DFT results

cubic SrTiO<sub>3</sub> (Pm-3m) doped with Sn on 12.5% of the Ti sites (2.1×10²¹ cm⁻³) (periodically repeated neutral dopants, lattice constants fixed at the undoped r2SCAN values, no SOC) was studied in HSE06 on r2SCAN geometries (remark: not checked against measurements; forms that distort the whole host were lower), where its dopant scattering potential for electrons (rms matrix element times cell volume, between states 0.80 Å⁻¹ apart and 0.09 eV from the band edge) equals 160 eV Å³.
Within TASK on r2SCAN geometries, bulk Si (Fd-3m) containing Pb_Si defects at a site fraction of 0.781% (3.9×10²⁰ cm⁻³) (periodically repeated neutral dopants, lattice constants fixed at the undoped r2SCAN values, no SOC) (remark: not checked against measurements) is found to have a dopant scattering potential for electrons (rms matrix element times cell volume, between states 0.58 Å⁻¹ apart and 0.04 eV from the band edge) of 37 eV Å³.